Calculated properties

monoclinic-phase HfO2(-111) with no adsorbates, reaction SiH2(NEt2)2 → SiH2(NEt2)* + NEt2* (dissociative adsorption), cell cross-section 1.31 nm² parallel to the surface by RPBE//r²SCAN+rVV10 (remark: not checked against measurements) -> adsorption energy before reaction (negative if bound) 1.11 eV, E_rxn (product vs. separated reactants) 0.89 eV, energy change from the separated reactants to the product, at the best site located 0.17 eV
rutile SnO2, gallium–niobium defect pair (Ga_Sn–Nb_Sn), charge +1, spin 1/2, about Cs symmetry, nucleus: Sn with 6 O at 2.05 to 2.09 Å, 4.72 Å from the atom with the most spin, mean of 2 alike by HSE06 hybrid DFT (remark: the isotropic part lacks core polarization) -> ¹¹⁹Sn isotropic hyperfine parameter 19.6 MHz, anisotropic ¹¹⁹Sn hyperfine coupling constant b (A∥ = a + 2b) -1.10 MHz